First-principles data

We ran BEEF-vdW on cubic NaAc2FeS6 (space group No. 225) and found that its formation energy is -1.2 eV/atom. When rhombohedral Zr4CrN5 (space group No. 166) is calculated with PET-OMat-S (machine-learned potential), the formation energy is -1.5 eV/atom. We ran vdW-DF-cx on rhombohedral Ti2Co3Al2 (space group No. 160) (remark: doubtful: it includes the strain energy of another functional's geometry) and found that its formation energy is -0.1 eV/atom. When tetragonal Ca2AlBiO6 (space group No. 87) is calculated with OFR2, the formation energy is -2.3 eV/atom. We ran DFT-PBEsol on Ca3In2O6 (space group I4/mmm) and found that its formation energy is -2.2 eV/atom. We ran DFT-r2SCAN on rhombohedral Ni2CuAl4 (space group No. 166) and found that its formation energy is -0.5 eV/atom. As measured, In2Te3 (cubic, F-43m) has a formation enthalpy of -0.3972 eV/atom (298 K). We ran r²SCAN+D3(BJ) on trigonal In2Te3 (space group No. 156) and found that its formation energy is -0.2 eV/atom. When orthorhombic SrPb3V2O8 (space group No. 38) is calculated with DFT-PBEsol, the formation energy is -2.0 eV/atom. We ran DFT-r2SCAN on tetragonal BaCu2O2 (space group No. 141) and found that its formation energy is -1.5 eV/atom. When ZrRuCoGe (space group F-43m) is calculated with DFT (LDA), the formation energy is -0.5 eV/atom. When MgCd4Zn3Te8 (space group P3m1) is calculated with DFT-r2SCAN, the formation energy is -0.6 eV/atom. When GaAlO3 (space group Cmcm) is calculated with AM05 (remark: doubtful: it includes the strain energy of another functional's geometry), the formation energy is -2.2 eV/atom. We ran AM05 on monoclinic Pt3Ni3Ge4 (space group No. 8) (remark: doubtful: it includes the strain energy of another functional's geometry) and found that its formation energy is -0.4 eV/atom. We ran DFT-r2SCAN on tetragonal Ag2CdSiSe4 (space group No. 121) and found that its formation energy is -0.4 eV/atom. When orthorhombic Ti3Ni3Ge2Si (space group No. 44) is calculated with optB88-vdW (remark: doubtful: it includes the strain energy of another functional's geometry), the formation energy is -0.7 eV/atom. When monoclinic Hf2Nb2Ge3 (space group No. 12) is calculated with DFT-PBEsol, the formation energy is -0.5 eV/atom.